Computed values

La$_{5}$PTe$_{5}$ (C2/m, monoclinic); r2SCAN+rVV10; energy width ΔE of the hyperbolic window 0.00 eV; average interband ε₂ between 800 and 2500 nm 3.2
Ag5Zn6Al (C2/m); r2SCAN; energy width ΔE of the hyperbolic window 0.00 eV; average interband ε₂ between 800 and 2500 nm 39
Cu$_{5}$As (P-62m, hexagonal); r2SCAN; energy width ΔE of the hyperbolic window 0.00 eV; average interband ε₂ between 800 and 2500 nm 28
Cu2AuZn3 (Cmmm); r2SCAN; energy width ΔE of the hyperbolic window 0.00 eV; average interband ε₂ between 800 and 2500 nm 16